When tetragonal (P42/nmc) ZrO2 with La on 3.12% of the cation sites and Ta on 3.12% of the cation sites (stress-free, one quasi-random Zr30LaTaO64 cell) is calculated with LDA (remark: the same calculation in r2SCAN+rVV10 missed its lab check), the relative energy with respect to the ferroelectric Pca2_1 phase is 7.8 meV per formula unit.
We ran PBEsol on Ge on Y's site next to a vacancy of Y in cubic Y2O3 (Ia-3) (in the lowest form on its migration path) (remark: a rival form or path lies close; not checked against measurements) and found that its Ω_rel for q = -2 with EF at the valence-band maximum is -3.2 Å3 and its relaxation volume ΔV_rel of the -2 charge state, Fermi energy at the conduction band edge is -11.4 Å3.
When an O atom (bonded to 2 Ta of the surface; one of 2 alike) of reacted O3 (split into 3 × O (on Ta)) on bare cubic TaN(100), distorted (coverage 0.65 per nm²) is calculated with PBEsol ΔSCF on r2SCAN+rVV10 geometries (remark: not checked against measurements; the thin slab distorts; the surface is metastable, as it has a lower form; the slab is probably too thin, so it may be 0.4 eV off; other products may be lower), the O 1s core-electron binding energy shift (ΔCEBE) from O-bound O in O3 vapor, vacuum-referenced by adding the adsorbate-free surface's work function is -8.03 eV.
We ran LAK on r2SCAN geometries on an O atom (bonded to 2 Ga and 1 Zn at 1.84 to 2.06 Å) in amorphous GaZnO_x (Ga/Zn = 1/1) (no defects, quench #1) (remark: such values missed their lab check; a learned potential made the glass) and found that its ¹⁷O QCC (C_Q) is 5.39 MHz.
When CH3C(C)CH/Mo3Si(110) (Si-terminated) is calculated with rev-vdW-DF2, the minimum bond length from adsorbed-species carbon to surface silicon is 1.86 Å, the minimum bond length from adsorbed-species carbon to surface molybdenum is 2.08 Å, the r_max(C–C), adsorbate-internal bonds is 1.50 Å and the longest C–H bond in the adsorbed species is 1.10 Å.
When one Ni atom on a substrate-free 1H-WS2 single layer with an isolated S vacancy in the upper atomic plane of S (at the site where it settles coming from above, 80 atoms per repeat unit of the sheet) is calculated with HSE06+rVV10 on r2SCAN+rVV10 geometries, the E_HOMO − E_vac (atom side) is -6.03 eV and the energy of the lowest unoccupied state referenced to the atom-side vacuum level is -4.10 eV.
We ran r2SCAN on the fcc Rh Σ9 (771)/(-5-57) [1-10] asymmetric tilt GB (remark: not checked against measurements) and found that its work of separation (W_sep) is 3.83 J/m2.
We ran HSE06 on polar orthorhombic (Pca21) ZrO2 with Ca on 3.12% of the cation sites and Ta on 6.25% of the cation sites (stress-free, one Zr29Ta2CaO64 SQS, monodomain, 1 = long axis, 3 = polarization direction with fluorite as the nonpolar reference) (remark: not checked against measurements) and found that its piezoelectric coefficient d33 is -1.5 pm/V, its piezoelectric coefficient d31 is -5.1 pm/V, its piezoelectric coefficient d32 is -2.4 pm/V, its piezoelectric coefficient d15 is -4.0 pm/V, its piezoelectric coefficient d24 is 7.7 pm/V and its d33,f of a substrate-clamped film along the c axis is -3.58 pm/V.
When the gas-phase DEA reaction NiCl(OH) + e⁻ → Ni(OH) + Cl⁻ is calculated with B2GP-PLYP-D3(BJ)//ωB97X-D3(BJ) (remark: not checked against measurements; spin-contaminated; an electronic state is unsure), the thermodynamic threshold (T = 0 K) is 1.01 eV.
When polar orthorhombic (Pca21) HfO2 with Nd on 6.25% of the cation sites and compensating vacancies on 1.56% of the O sites ((111) film at 0% biaxial strain, one quasi-random Hf30Nd2O63 cell) is calculated with r2SCAN (remark: not checked against measurements), the one third of the trace of the static dielectric tensor at fixed strain is 22.4, the out-of-plane static dielectric constant at fixed strain is 22.3, the ε∞ (mean) is 4.67, the long-axis (a) static dielectric constant, strain-clamped is 19.8, the low-frequency dielectric constant along [010], clamped cell is 23.9 and the εc at fixed strain (static, polar axis) is 23.5.
We ran DLPNO-CCSD(T)/CBS//B3LYP-D4 plus ωB97M-V/SMD solvation on water attack facilitated by H3PO4(aq) on the SiN_x model cluster Si(NH2)3-NH2 with rupture of the Si–N bond (with 3 extra explicit water molecules and 1 M etchant, via an associative route) (remark: this method missed its lab check) and found that its ΔG of the reactant complex vs. separated reactants (25 °C) is -16.6 kJ/mol, its ΔG‡(TS1) vs. separated reactants (Si–O formation, 25 °C) is 27.7 kJ/mol, its Gibbs free energy of the first intermediate (adduct) relative to the separated reactants at 25 °C is -14.3 kJ/mol, its ΔG(separated reactants → TS2) at 25 °C (H transfer) is 4.1 kJ/mol, its relative free energy at 25 °C of the adduct formed as the second intermediate, with the sum of the isolated reactants set to zero is -5.0 kJ/mol and its Gibbs energy ΔG at 25 °C of the third intermediate (an adduct) referenced to infinitely separated reactants is -68.0 kJ/mol.
When one Y atom on free-standing graphene with a single C vacancy whose 3 rim atoms are replaced by N (at the transition state for passing through) is calculated with r2SCAN+rVV10 (remark: the highest hop lies on one face, not in the crossing), the atom–sheet distance, measured from the sheet's mid-plane is 1.45 Å, the electrons lost by Y according to Bader charge analysis is 1.99 e, the Hirshfeld magnetic moment of Y is 0.00 Bohr magnetons, the total magnetic moment is 0 Bohr magnetons, the d_min(Y–N) is 2.17 Å and the d_min(Y–C) is 2.22 Å.
We ran PBE0-D3(BJ)//ωB97X-D3(BJ) on the gas-phase dissociative ionization e⁻ + ScCl3(OMe2) → ScCl3⁺ + Me2O + 2 e⁻ (remark: not checked against measurements) and found that its thermodynamic threshold (T = 0 K) is 12.18 eV.
When the reaction cyclo[C(CH3)(Si)CHCHCHCH]* → (MeCp)* + Si* on Si-terminated PtSi(011) (axes b < a < c) is calculated with RPBE//rev-vdW-DF2 (remark: not checked against measurements), the reaction energy for separately adsorbed reactants and products is 0.01 eV.
We ran r2SCAN on β-Ga2O3 (C2/m) with In on 8.33% of the Ga sites (3.2×10²¹ cm⁻³) (periodic array of neutral dopants, site beside 6 O, at the undoped r2SCAN lattice, no spin-orbit coupling) (remark: not checked against measurements) and found that its root-mean-square matrix element for electron scattering by dopants, multiplied by the cell volume, at wavevector transfer 0.87 Å⁻¹ and 1.74 eV from the band edge is 17 eV Å³.
When the gas-phase reaction Al(NEt2)3 + H2S → Al(NEt2)2(SH) + HNEt2 is calculated with transition-state theory on ωB97M(2)//PBE0-D3(BJ) (remark: not checked against measurements; the reactants first form a complex; the barrier from the reactants' complex may be much higher), the log10 of the effective first-order rate constant in s⁻¹ for 100 Pa of coreactant at 200 °C is 2.5, the log10 of the effective first-order rate constant in s⁻¹ for 100 Pa of coreactant at 300 °C is 2.4 and the log10 of the effective first-order rate constant in s⁻¹ for 100 Pa of coreactant at 400 °C is 2.3.
We ran LAK + Landauer transport on C at the asymmetric 35.4° grain boundary (1 -4 1)/(-11 -4 5) (Σ27) in fcc Cu (lowest arrangement found, 9.83 solute atoms per nm²) (remark: the same calculation in r2SCAN missed its lab check on pure metals' clean boundaries; the solute changed the boundary's structure; a lower structure may exist) and found that its added area-specific resistance vs. the undoped boundary is 0.52 fΩ m², its RA is 0.691 fΩ m², its average reflection probability R is 43.8 % and its area-normalized Landauer conductance is 0.6340 ×10¹⁵ S/m².
We ran RPBE//rev-vdW-DF2 on the reaction W(C6H6)2(g) + 5 SiH2I2(g) → WSi2(s) + 3 SiI2(g) + 6 C2H2(g) + 3 H2(g) + 4 HI(g) (remark: this method missed its lab check, putting depositions too far uphill) and found that its reaction energy from total electronic energies is 15.43 eV, its Gibbs reaction energy at 200 °C, all gases at 1 bar each is 7.31 eV, its Gibbs reaction energy at 300 °C, all gases at 1 bar each is 5.81 eV and its Gibbs reaction energy at 400 °C, all gases at 1 bar each is 4.29 eV.
When a Zn atom (bonded to 4 O; 3.23 Å from the defect) at interstitial H (charge +1; as a hydroxyl; nearest metals Zn at 2.3 Å, Ga at 2.4 Å, Zn at 2.8 Å, In at 3.0 Å and Ga at 3.1 Å) in amorphous InGaZnO4 is calculated with LAK on r2SCAN geometries (remark: such values missed their lab check; a learned potential made the glass; the structure isn't a minimum in HSE06; includes a lasting rearrangement of the glass; the sign means little, as η is near 1), the C_Q (e²qQ/h) of ⁶⁷Zn is -10.6 MHz.
When a Ge-for-N substitution in w-aluminum nitride (N↑ − N↓ equivalent to 3 μB at q = +2 and 2 μB at q = +1) is calculated with r2SCAN (remark: such barriers missed their lab check, and real ones can be far lower), the classical thermal barrier for hole capture from the 1D configuration-coordinate model, starting charge state +1 is 0.12 eV and the Marcus barrier for hole capture in charge state +1 is 0.09 eV.
When the gas-phase reaction PH2(NH2) → PH + NH3 is calculated with ωB97M-V//PBE0-D3(BJ) (remark: not checked against measurements; the products need a change of spin), the ΔH‡_298K for a single step is 241.8 kJ/mol, the one-step activation free energy at 298 K and 1 bar is 241 kJ/mol, the one-step activation free energy at 500 K and 1 bar is 241 kJ/mol and the one-step activation free energy at 700 K and 1 bar is 241 kJ/mol.
When a pair made of a Ga-for-Si substitution and a B-for-Si substitution in alpha-quartz silica (charge -1, spin 1/2, about C1 symmetry, nucleus: O with 1 B at 1.53 Å and 1 Ga at 1.91 Å, with the most spin) is calculated with r2SCAN on HSE06 geometries, the ¹⁷O quadrupolar coupling constant CQ is -12.0 MHz and the integrated spin magnetization in the atom's Voronoi volume is 0.806 electrons.
When O trapped at a vacancy in cubic platinum (Fm-3m) is calculated with r2SCAN (remark: not checked against measurements; run without spin, though r2SCAN would give the crystal moments), the log10 of the vacancy-to-host-atom ratio at which half of the oxygen is trapped at 100 °C is -14.1, the log10 of the vacancy-to-host-atom ratio at which half of the oxygen is trapped at 400 °C is -8.2 and the log10 of the vacancy-to-host-atom ratio at which half of the oxygen is trapped at 800 °C is -5.4.
We ran PBEsol ΔSCF on r2SCAN+rVV10 geometries on a Cl atom (in Cl5Si2; bonded to Si; accepting an H bond from O; Cl-Si 2.10 Å; one of 2 alike) of the adsorbed product of the step O-H* + Si2Cl6 → O-Si(SiCl3)Cl2* + HCl (SiCl3 = trichlorosilyl) on hydroxylated α-Al2O3(0001) surface with 15.3 bridging OH groups per nm² (surface concentration Γ = 0.73 nm⁻²) (remark: not checked against measurements; the product may have lower forms) and found that its Cl 2p3/2 binding energy shift relative to Cl bonded to Si in gas-phase Si2Cl6 is -3.09 eV.